Computed values

r²SCAN run on a-InGaZnO₄ (cooling rate 3 K/ps), O atom (bonded to 2 In and 1 Ga at 1.83 to 2.18 Å), no defects, quench #3 (remark: such values missed their lab check; a learned potential made the glass) finished: ¹⁷O NMR quadrupolar coupling parameter C_Q = 4.57 MHz, η_Q = 0.85
r²SCAN run on indium zinc oxide (amorphous, 5 In per 1 Zn), O atom (bonded to 4 In at 2.11 to 2.41 Å), no defects, quench #1 (remark: such values missed their lab check; a learned potential made the glass) finished: ¹⁷O NMR quadrupolar coupling parameter C_Q = 2.92 MHz, η_Q = 0.36
r²SCAN run on amorphous In-Ga oxide (In:Ga = 1:1), O atom (bonded to 3 In and 1 Ga at 2.11 to 2.20 Å), defect-free, quenched sample 2 (remark: such values missed their lab check; a learned potential made the glass) finished: ¹⁷O NMR quadrupolar coupling parameter C_Q = -2.53 MHz, η_Q = 0.12
r²SCAN run on a-InGaZnO (In:Ga:Zn = 3:1:1), O atom (bonded to 4 In; 3.12 Å from the defect) at interstitial H (charge -1; as a hydroxyl; nearest metals In at 2.5 Å, Zn at 2.7 Å, In at 2.7 Å, In at 2.8 Å and Zn at 3.1 Å) (remark: such values missed their lab check; a learned potential made the glass; it may ionize in a larger cell; metals trap two of the electrons, and in HSE06 such forms are almost never as stable as charge +1) finished: ¹⁷O NMR quadrupolar coupling parameter C_Q = 3.14 MHz, η_Q = 0.17
LAK on r2SCAN geometries run on amorphous In-Zn oxide (In:Zn = 1:3), O atom (bonded to 1 In and 3 Zn; to 2 In and 2 Zn without the defect; 3.17 Å from the defect) at an O vacancy holding one H (charge -1; as H on metal; the missing O was bonded to 1 In and 3 Zn; nearest metals Zn at 2.0 Å, Zn at 2.1 Å, Zn at 2.4 Å, In at 2.5 Å and Zn at 3.1 Å) (remark: such values missed their lab check; a learned potential made the glass; it may ionize in a larger cell; metals trap two of the electrons, and in HSE06 such forms are almost never as stable as charge +1; includes a lasting rearrangement of the glass) finished: ¹⁷O NMR quadrupolar coupling parameter C_Q = 2.29 MHz
r²SCAN run on indium gallium oxide (amorphous, 1 In per 5 Ga), O atom (bonded to 1 In and 2 Ga; 3.36 Å from the defect) at interstitial H (charge -1; as H on metal; nearest metals Ga at 1.5 Å, Ga at 2.8 Å, Ga at 3.1 Å, Ga at 3.3 Å and In at 3.4 Å) (remark: such values missed their lab check; a learned potential made the glass; usually not the lowest form at this charge) finished: ¹⁷O NMR quadrupolar coupling parameter C_Q = 5.61 MHz, η_Q = 0.72
r²SCAN run on a-InGaZnO (In:Ga:Zn = 4:2:3), O atom (bonded to 2 In and 1 Zn; 3.75 Å from the defect) at an O vacancy holding one H (charge -1; as H on metal; the missing O was bonded to 1 In, 1 Ga and 2 Zn; nearest metals In at 1.4 Å, In at 2.1 Å, In at 2.1 Å, Zn at 3.0 Å and Ga at 3.4 Å) (remark: such values missed their lab check; a learned potential made the glass; metals trap two of the electrons, and in HSE06 such forms are almost never as stable as charge +1) finished: ¹⁷O NMR quadrupolar coupling parameter C_Q = 5.34 MHz, η_Q = 0.57
LAK on r2SCAN geometries run on indium gallium oxide (amorphous, 3 In per 1 Ga), O atom (bonded to 2 In and 1 Ga; to 3 In and 1 Ga without the defect; 2.84 Å from the defect) at interstitial H (charge +1; as a hydroxyl; nearest metals In at 2.7 Å, In at 2.8 Å, In at 2.8 Å, In at 3.0 Å and In at 3.0 Å) (remark: such values missed their lab check; a learned potential made the glass; includes a lasting rearrangement of the glass) finished: ¹⁷O NMR quadrupolar coupling parameter C_Q = 4.56 MHz
HSE06 on r2SCAN geometries run on amorphous In-Ga-Zn oxide (In:Ga:Zn = 2:1:1), O atom (bonded to 4 In at 2.09 to 2.23 Å), defect-free, quenched sample 5 (remark: such values missed their lab check; a learned potential made the glass) finished: ¹⁷O NMR quadrupolar coupling parameter C_Q = 2.25 MHz
LAK on r2SCAN geometries run on a-InGaZnO (In:Ga:Zn = 5:1:6), O atom (bonded to 3 In and 1 Zn at 2.04 to 2.25 Å), no defects, quench #2 (remark: such values missed their lab check; a learned potential made the glass) finished: ¹⁷O NMR quadrupolar coupling parameter C_Q = -2.12 MHz
r2SCAN with semicore states run on a-InGaZnO (In:Ga:Zn = 2:1:3), O atom (bonded to 1 In and 3 Zn at 1.90 to 2.50 Å), no defects, quench #1 (remark: such values missed their lab check; a learned potential made the glass) finished: ¹⁷O NMR quadrupolar coupling parameter C_Q = 2.99 MHz
HSE06 on r2SCAN geometries run on a-InGaZnO (In:Ga:Zn = 1:1:2), O atom (bonded to 1 Ga and 2 Zn; 3.97 Å from the defect) at interstitial H (charge +1; as a hydroxyl; nearest metals Ga at 2.4 Å, Zn at 2.6 Å, Zn at 2.8 Å, Ga at 2.8 Å and In at 3.0 Å) (remark: such values missed their lab check; a learned potential made the glass) finished: ¹⁷O NMR quadrupolar coupling parameter C_Q = 4.25 MHz